Crystal; Symmetry; Method; Remark; Result
K3Y(BO3)2; No. 164; r2SCAN shifted to the HSE06 gap; -; "RI (long-wavelength limit) 1.61; optical dielectric constant 2.60; n(589 nm) 1.63; static electronic birefringence 0.037; birefringence at a wavelength of 589 nm 0.039; Abbe number (ν_d) 58"
MgAg6; No. 166; r2SCAN meta-GGA; -; formation energy per atom -0.04 eV/atom
Sr2Ga2Al; C2/m; r2SCAN meta-GGA; -; "optical absorption per unit volume of a small spherical particle in water between 400 and 700 nm 15 μm²/μm³; optical absorption per unit volume of a small spherical particle in water between 700 and 1350 nm 5.5 μm²/μm³"
CaTiTeO6; P-31c; r2SCAN meta-GGA; -; "size of the Ti NMR quadrupolar coupling C_Q 13.0 MHz; position of the highest-frequency peak in the titanium NQR spectrum 2.78 MHz; Te-site V_zz 1.42 ×10²¹ V/m²; η_Q(Te) 0.00; O-site V_zz 9.12 ×10²¹ V/m²; η_Q(O) 0.30"
Ca3ZnO; Pm-3m; r2SCAN meta-GGA; -; B_0 52 GPa
francisite-type YCu3O2(SeO3)2Cl; -; r2SCAN+U; -; "first-neighbor distance r(Se–O) 1.70 Å; first-neighbor distance r(Cu–O) 1.90 Å; first-neighbor distance r(Y–O) 2.29 Å; first-neighbor distance r(Cu–Cl) 3.01 Å"
Pd4Pt3Ag2; C2/m; r2SCAN meta-GGA; -; mean atomic volume 15.5 Å³ per atom
C21H14INO2S; P-1; r2SCAN+rVV10; -; "N-site V_zz -6.30 ×10²¹ V/m²; η_Q(N) 0.53; size of the N NMR quadrupolar coupling C_Q 3.12 MHz; position of the highest-frequency peak in the nitrogen NQR spectrum 2.75 MHz; S-site V_zz 3.01 ×10²¹ V/m²; η_Q(S) 0.27"
TiNi12; I4/mmm; r2SCAN meta-GGA; metallic, and in good metals electrons carry most of the heat; "B/G ratio 2.67; v_l 5.99 km s⁻¹; transverse acoustic velocity 2.99 km s⁻¹; mean sound speed 3.36 km s⁻¹; θ_Debye 446 K; κ_min 1.3 W m⁻¹ K⁻¹"
NaMn2CrF8; Cmmm; r2SCAN+U shifted to the HSE06 gap; -; "refractive index at 589 nm for light polarized along a 1.55; refractive index along the b axis at 589 nm 1.52; c-axis refractive index at 589 nm 1.54"
MgNiIn2; No. 63; r2SCAN meta-GGA; -; formation energy per atom -0.18 eV/atom
La2Cu3ZnGe4; No. 115; r2SCAN meta-GGA; -; "size of the Zn NMR quadrupolar coupling C_Q 6.14 MHz; position of the highest-frequency peak in the zinc NQR spectrum 1.84 MHz"
RbNCl; No. 14; r2SCAN+SOC; -; "SOC-induced valence-band spin splitting 0.00 meV; valence-band spin-splitting strength α_v 0.00 eV Å; spin-orbit-induced spin splitting in the conduction band 0.00 meV; spin-splitting coefficient α for conduction electrons 0.00 eV Å"
Y2PtS; R-3m; r2SCAN meta-GGA; -; "imaginary part of the interband dielectric function at 0.5 eV 35; imaginary part of the interband dielectric function at 0.75 eV 25; imaginary part of the interband dielectric function at 1 eV 15; imaginary part of the interband dielectric function at 1.25 eV 11; imaginary part of the interband dielectric function at 1.5 eV 9.6; imaginary part of the interband dielectric function at 2 eV 6.1"
Y3Mg3Rh2Ir; No. 189; r2SCAN meta-GGA; -; "first-neighbor distance r(Mg–Ir) 2.69 Å; first-neighbor distance r(Mg–Rh) 2.80 Å; first-neighbor distance r(Y–Ir) 2.96 Å"
Hf2PN; No. 194; r2SCAN meta-GGA; -; average imaginary part of the interband relative permittivity (800–2500 nm) 40
Ta6WFe5; No. 65; r2SCAN meta-GGA; -; "W-site V_zz 2.33 ×10²¹ V/m²; η_Q(W) 0.22"
BaSrLaWO6; No. 2; r2SCAN+U; -; "electron effective mass at 22° from the b axis 0.72 m0; effective mass of electrons at an angle of 22° to the normal of the (100) plane 0.90 m0; electron m* at 2° relative to the a–b plane normal 37 m0"
ScZrGa; No. 194; r2SCAN meta-GGA; -; "electron occupation of the 3d subshell per scandium atom 1.8; occupied Sc 3d band center relative to the Fermi level -1.38 eV; electron occupation of the 4d subshell per zirconium atom 3.1; occupied Zr 4d band center relative to the Fermi level -1.37 eV; electron occupation of the 4s subshell per gallium atom 1.2; occupied Ga 4s band center relative to the Fermi level -6.44 eV"
WFeCo2; No. 225; r2SCAN meta-GGA; -; "first-neighbor distance r(Fe–Co) 2.53 Å; first-neighbor distance r(W–Co) 2.53 Å"
SrZrIr2Al; No. 119; r2SCAN meta-GGA; -; "imaginary part of the interband dielectric function at 0.5 eV 58; imaginary part of the interband dielectric function at 0.75 eV 27; imaginary part of the interband dielectric function at 1 eV 24; imaginary part of the interband dielectric function at 1.25 eV 21; imaginary part of the interband dielectric function at 1.5 eV 16; imaginary part of the interband dielectric function at 2 eV 21"
Ba3PdZn3; No. 12; r2SCAN meta-GGA; -; formation energy per atom -0.32 eV/atom
KAu(SeO4)2; No. 12; r2SCAN meta-GGA; -; "m_e* along b 0.68 m0; effective mass of electrons at an angle of 11° to the normal of the (100) plane 8.6 m0"
LaIr5Si2; Immm; r2SCAN meta-GGA; -; "optical reflectivity R at 450 nm 51 %; optical reflectivity R at 550 nm 54 %; optical reflectivity R at 633 nm 56 %; optical reflectivity R at 650 nm 56 %"